First-principles data

Q: What does CCSD(T)//ωB97X-D3(BJ) give for Br⁺ fragment ion production via e⁻ + B$_{2}$Br$_{4}$ → BBr$_{2}$BBr + Br⁺ + 2e⁻ in the gas phase (parent molecule: diboron tetrabromide) (remark: not checked against measurements)?
A: The E$_{th}$ (thermochemical, 0 K) is 15.59 eV.

Task: estimate the DFT (r2SCAN) result for an O atom (bonded to 2 In and 1 Zn; 3.89 Å from the defect) at an O vacancy holding one H (charge +1; as H on metal; the missing O was bonded to 2 In and 1 Ga; nearest metals Ga at 1.7 Å, In at 2.1 Å, Zn at 3.3 Å, In at 3.4 Å and In at 3.6 Å) in amorphous InGaZnO$_{4}$ with a low mass density of 4.75 g cm⁻³ (remark: not checked against measurements; a learned potential made the glass; includes a lasting rearrangement of the glass; without the cell's charged background, about 0.2 eV higher per unit of positive charge; with the core hole its sign may differ).
Answer: O 1s binding energy shift without final-state effects, relative to the O average in the defect-free film 0.30 eV and initial-state O 1s core-level shift (CLS) from the same atom's binding energy in the pristine structure 0.24 eV

Q: What does hybrid DFT (HSE06) give for I on C's site in C [Fd-3m] (charge +1) (remark: from a small supercell, whose images affect the defect strongly; the force constants are rough)?
A: The I–C bond-stretching force constant (3 nearest C neighbours) is 24.7 eV/Å² and the k$_{stretch}$(I–C) for the 4th nearest C is 18.5 eV/Å².

Q: What does r2SCAN on HSE06 geometries give for a $\mathrm{Ga_{N}}$ center in wurtzite gallium mononitride (charge +3, spin 1/2, about Cs symmetry, nucleus: Ga with 4 N at 1.92 to 1.96 Å, 4.63 Å from the atom with the most spin, mean of 2 alike) (remark: this charge is never the stable one; the isotropic part lacks core polarization; in a test radical the isotropic part was over 25% off the all-electron value)?
A: The A$_{iso}$(⁶⁹Ga) is 26.4 MHz and the dipolar hyperfine coupling T(⁶⁹Ga) (A∥ = A$_{iso}$ + 2T) is 4.32 MHz.

Task: estimate the ωB97M-V//ωB97X-D3(BJ) result for the gas-phase dissociative ionization e⁻ + NbBr → Nb + Br⁺ + 2 e⁻ (remark: not checked against measurements; includes a large, rough spin-orbit shift).
Answer: E$_{th}$ (thermochemical, 0 K) 15.54 eV

Q: What does ωB97M-V/SMD//B3LYP-D4 with no outer waters give for the VO$_{3}$F²⁻ ion in water solution (tetrahedral, singlet)?
A: The E(HOMO) is -9.212 eV, the orbital energy of the possibly diffuse LUMO is 1.019 eV, the continuum-model energy of solvation is -951.3 kJ/mol and the dipole moment about the center of mass is 2.96 D.

Task: estimate the scalar-relativistic CCSD(T) result for an isolated pair of neutral Na and Kr atoms (lowest electronic state found, relative to the separate atoms) (remark: not checked against measurements).
Answer: interaction energy at a separation of 1.1 Å 53.69 eV, interaction energy at a separation of 1.2 Å 38.72 eV, interaction energy at a separation of 1.3 Å 28.02 eV, interaction energy at a separation of 1.4 Å 20.12 eV, interaction energy at a separation of 1.5 Å 14.29 eV and interaction energy at a separation of 1.6 Å 10.07 eV

Q: What does PBEsol (partly with r2SCAN force constants) + T-matrix and Boltzmann transport give for Zn on Al's site in AlSb [F-43m] (charge -1, no free-carrier scattering, 1e20 defects/cm³) (remark: the same calculation in r2SCAN missed its lab check on dopants that give free carriers; the defect's scattering is probably a little low)?
A: The lattice contribution to thermal conductivity at 300 K including boundary scattering with L$_{b}$ = 20 nm is 4.30 W/m-K, the lattice contribution to thermal conductivity at 300 K including boundary scattering with L$_{b}$ = 100 nm is 9.45 W/m-K and the lattice contribution to thermal conductivity at 300 K including boundary scattering with L$_{b}$ = 1000 nm is 19.0 W/m-K.

Q: What does r2SCAN on r2SCAN+rVV10 geometries give for an N atom (bonded to 2 C and Hf, and to Hf of the surface; N-C 1.47 Å, N-Hf 2.28 Å, N-surface Hf 2.29 Å) of intact adsorbed HfCp(NMe2)3 on bare monoclinic HfO2(-111) (coverage 0.76 per nm²)?
A: The ground-state Bader charge of N is -1.30 e, the q$_{Bader}$(N) with the core hole (hole charge included) is -1.21 e and the number of electrons gained by the adsorbate on core-hole formation from Bader analysis, which overestimates the charge transfer is 0.21.

Q: What does r2SCAN+rVV10 give for the band of the bend of CH bonded to C and Si (the higher in wavenumber of 2 such; one mode per cell) at the reacting site after the step C2H2(g) → C2H2* (at the two atoms of one dimer (bare Si and bare Si)) on otherwise H-covered 3C-SiC(001)-2×1 (1.5 nm² cell) (remark: the product may have lower forms)?
A: The harmonic wavenumber is 1264 cm^-1 and the harmonic wavenumber after deuteration (H → D) is 1045 cm^-1.

Q: What does rev-vdW-DF2 on r2SCAN+rVV10 geometries give for one He atom in a-TiO$_{2}$ (at one cell's lowest site, centred 2.58 Å from the nearest atom of the undisturbed glass, closest contact He to O 2.62 Å) (remark: not checked against measurements; a learned potential made the glass)?
A: The energy of solution from the gas phase (negative if energetically favourable) is 0.04 eV.

Q: What does r2SCAN+rVV10//rev-vdW-DF2 give for surface-bound CH$_{4}$ on (10$\bar{1}$1)-oriented hexagonal MoSi$_{2}$ with silicon termination (remark: the same calculation in rev-vdW-DF2 missed its lab check)?
A: The energy of adsorption (negative = exothermic) is -0.16 eV.